First-principles data

Compound & Symmetry & Theory & Wavelength (dip in reflectance) [nm] & Reflectance (dip in reflectance) [%] \\
\hline
trigonal Zr8C3N3S2 & P-3m1, no. 164 & r2SCAN & 460 & 36 \\
hexagonal RhNbP & P-62m, no. 189 & r2SCAN & 420 & 46 \\
CoAl2 & P4/mmm & r2SCAN & 590 & 29 \\
Ba2YS3 & C2/m & r²SCAN+rVV10 & 670 & 1 \\
tetragonal ZnFe9Si2 & I4/mmm, no. 139 & r2SCAN & 720 & 51 \\
YPd3B & P4mm & r2SCAN & 520 & 54 \\
hexagonal Sn2AlHf6 & P-62m, no. 189 & r2SCAN & 410 & 40 \\
La4RhSb & C2/c & r2SCAN & 460 & 42 \\
tetragonal AgVSb & P4/nmm, no. 129 & r2SCAN & 600 & 46 \\
monoclinic Sc5O5N & C2/m, no. 12 & r2SCAN & 440 & 3 \\
tetragonal Ag3PtMg4 & P4/mmm, no. 123 & r2SCAN & 510 & 68 \\
CrMnCoSi & F-43m & r2SCAN & 630 & 49 \\
monoclinic Ga2La4Si5 & P2/m, no. 10 & r2SCAN & 390 & 46 \\
EuC10 & Im-3 & r2SCAN & 390 & 26 \\
Co2PtTe6 & P-31m & r²SCAN+rVV10 & 630 & 52 \\
orthorhombic SnNi2Ca2 & Immm, no. 71 & r2SCAN & 460 & 46 \\